Computed values

According to DFT (PBEsol), LiAgCu4Ga2S8 (Amm2, #38) (at 15 GPa) has a cell volume per atom of 16.0 Å³/atom. At the hybrid DFT (HSE06) level, CaIn2I4 (C2/m, #12) shows an electron effective mass m* of 0.61 mₑ. At the DFT (PBEsol) level, Pd8Sn2Bi (C2/m, #12) shows a density of states N(E) averaged over approximately EF ± 0.4 eV of 0.475 states/eV per atom. At the DFT (PBEsol) level, CsCrSe2 (R-3m, #166) shows a direction-averaged hole mass mh (harmonic mean) of 1.215 mₑ, a GH of 28.35 GPa, a VRH Young's modulus of 71.17 GPa, an elastic stiffness coefficient c11 of 88.69 GPa, an elastic stiffness coefficient c12 of 24.91 GPa and an elastic stiffness coefficient c13 of 29.45 GPa.